First-principles data

[DFT (r2SCAN)] Hf4In2BN (P-3m1): mean Bader basin volume (Hf) = 14.8 Å³, mean Bader basin volume (In) = 27.7 Å³, mean Bader basin volume (B) = 15.4 Å³, mean Bader basin volume (N) = 12.6 Å³
[r2SCAN+U+rVV10] K3Ag2MnCl9 (P-3m1): mean Bader basin volume (K) = 22.9 Å³, mean Bader basin volume (Ag) = 15.6 Å³, mean Bader basin volume (Mn) = 9.9 Å³, mean Bader basin volume (Cl) = 29.7 Å³
[r2SCAN+U] Sr3Ga8Ti3O20 (P-1): mean Bader basin volume (Sr) = 18.5 Å³, mean Bader basin volume (Ga) = 8.8 Å³, mean Bader basin volume (Ti) = 7.6 Å³, mean Bader basin volume (O) = 15.0 Å³
[DFT (r2SCAN)] BaSr4Ga2 (Cmmm): mean Bader basin volume (Ba) = 39.4 Å³, mean Bader basin volume (Sr) = 35.6 Å³, mean Bader basin volume (Ga) = 49.8 Å³
[r2SCAN+U] Mn2Si2O7 (Cmcm): mean Bader basin volume (Mn) = 9.0 Å³, mean Bader basin volume (Si) = 2.8 Å³, mean Bader basin volume (O) = 15.3 Å³
[r2SCAN+U] CsCuAsO4 (C2/m): mean Bader basin volume (Cs) = 37.3 Å³, mean Bader basin volume (Cu) = 12.4 Å³, mean Bader basin volume (As) = 7.6 Å³, mean Bader basin volume (O) = 16.1 Å³
[r2SCAN+rVV10] barium zirconium trisulfide (C2/m): mean Bader basin volume (Ba) = 27.4 Å³, mean Bader basin volume (Zr) = 12.1 Å³, mean Bader basin volume (S) = 29.5 Å³
[DFT (r2SCAN)] Ti3AuAl2 (Cmmm): mean Bader basin volume (Ti) = 12.2 Å³, mean Bader basin volume (Au) = 28.1 Å³, mean Bader basin volume (Al) = 16.7 Å³
[DFT (r2SCAN)] Y2Ni7 (R-3m): mean Bader basin volume (Y) = 14.2 Å³, mean Bader basin volume (Ni) = 13.7 Å³
[DFT (r2SCAN)] NaUPd6 (P4/mmm): mean Bader basin volume (Na) = 7.4 Å³, mean Bader basin volume (U) = 17.3 Å³, mean Bader basin volume (Pd) = 18.2 Å³
[DFT (r2SCAN)] Y4Cu2ZnAl (R-3m): mean Bader basin volume (Y) = 17.2 Å³, mean Bader basin volume (Cu) = 25.3 Å³, mean Bader basin volume (Zn) = 28.0 Å³, mean Bader basin volume (Al) = 29.8 Å³
[DFT (r2SCAN)] LaYRu4P4 (P4/mmm): mean Bader basin volume (La) = 21.6 Å³, mean Bader basin volume (Y) = 14.2 Å³, mean Bader basin volume (Ru) = 16.2 Å³, mean Bader basin volume (P) = 16.5 Å³
[DFT (r2SCAN)] Sc4Pd2Ag (R-3m): mean Bader basin volume (Sc) = 12.8 Å³, mean Bader basin volume (Pd) = 33.2 Å³, mean Bader basin volume (Ag) = 24.1 Å³
[DFT (r2SCAN)] Y3Ga5TiO14 (P321): mean Bader basin volume (Y) = 12.9 Å³, mean Bader basin volume (Ga) = 8.1 Å³, mean Bader basin volume (Ti) = 6.9 Å³, mean Bader basin volume (O) = 13.6 Å³
[DFT (r2SCAN)] Sn (Pm-3m): mean Bader basin volume (Sn) = 28.5 Å³
[DFT (r2SCAN)] MgHf(SO4)3 (R3c): mean Bader basin volume (Mg) = 4.6 Å³, mean Bader basin volume (Hf) = 10.0 Å³, mean Bader basin volume (S) = 3.4 Å³, mean Bader basin volume (O) = 16.5 Å³
[r2SCAN+rVV10] C6H6CuN5 (Pmmn): mean Bader basin volume (Cu) = 12.5 Å³, mean Bader basin volume (C) = 9.6 Å³, mean Bader basin volume (N) = 19.5 Å³, mean Bader basin volume (H) = 6.1 Å³
[r2SCAN+U] BaCrSbO6 (P312): mean Bader basin volume (Ba) = 25.6 Å³, mean Bader basin volume (Cr) = 6.4 Å³, mean Bader basin volume (Sb) = 9.2 Å³, mean Bader basin volume (O) = 15.2 Å³
[DFT (r2SCAN)] SiPN3 (Cc): mean Bader basin volume (Si) = 3.1 Å³, mean Bader basin volume (P) = 3.5 Å³, mean Bader basin volume (N) = 16.5 Å³
[DFT (r2SCAN)] K2Al2Sb2O7 (P-3m1): mean Bader basin volume (K) = 19.7 Å³, mean Bader basin volume (Al) = 3.5 Å³, mean Bader basin volume (Sb) = 25.3 Å³, mean Bader basin volume (O) = 17.9 Å³
[DFT (r2SCAN)] Sr2AuRhO6 (C2/m): mean Bader basin volume (Sr) = 16.1 Å³, mean Bader basin volume (Au) = 18.1 Å³, mean Bader basin volume (Rh) = 10.6 Å³, mean Bader basin volume (O) = 12.9 Å³
[DFT (r2SCAN)] Nb4GaC2As (P-6m2): mean Bader basin volume (Nb) = 13.1 Å³, mean Bader basin volume (Ga) = 20.1 Å³, mean Bader basin volume (C) = 11.7 Å³, mean Bader basin volume (As) = 19.6 Å³
[DFT (r2SCAN)] InAs3O9 (Cc): mean Bader basin volume (In) = 11.6 Å³, mean Bader basin volume (As) = 8.0 Å³, mean Bader basin volume (O) = 17.0 Å³
[DFT (r2SCAN)] TaCoRuPt (Pmmm): mean Bader basin volume (Ta) = 12.2 Å³, mean Bader basin volume (Co) = 11.1 Å³, mean Bader basin volume (Ru) = 15.4 Å³, mean Bader basin volume (Pt) = 18.0 Å³
[r2SCAN+rVV10] AgC2O2 (P2_1/c): mean Bader basin volume (Ag) = 19.1 Å³, mean Bader basin volume (C) = 6.7 Å³, mean Bader basin volume (O) = 13.3 Å³
[DFT (r2SCAN)] Ni14IrPt (Amm2): mean Bader basin volume (Ni) = 10.6 Å³, mean Bader basin volume (Ir) = 15.4 Å³, mean Bader basin volume (Pt) = 15.6 Å³
[r2SCAN+rVV10] MnN2Br2 (C2/m): mean Bader basin volume (Mn) = 12.0 Å³, mean Bader basin volume (N) = 19.2 Å³, mean Bader basin volume (Br) = 34.4 Å³
[DFT (r2SCAN)] CoZn2 (Cmcm): mean Bader basin volume (Co) = 12.8 Å³, mean Bader basin volume (Zn) = 12.2 Å³
[DFT (r2SCAN)] PdAl5 (I4/mcm): mean Bader basin volume (Pd) = 32.9 Å³, mean Bader basin volume (Al) = 13.6 Å³
[DFT (r2SCAN)] ZrFe4Sb (F-43m): mean Bader basin volume (Zr) = 13.9 Å³, mean Bader basin volume (Fe) = 13.2 Å³, mean Bader basin volume (Sb) = 21.9 Å³
[DFT (r2SCAN)] RuRh4Al5 (P4/mmm): mean Bader basin volume (Ru) = 22.0 Å³, mean Bader basin volume (Rh) = 21.3 Å³, mean Bader basin volume (Al) = 5.0 Å³
[DFT (r2SCAN)] Sr2InRuO6 (P2_1/c): mean Bader basin volume (Sr) = 15.9 Å³, mean Bader basin volume (In) = 11.0 Å³, mean Bader basin volume (Ru) = 9.7 Å³, mean Bader basin volume (O) = 13.0 Å³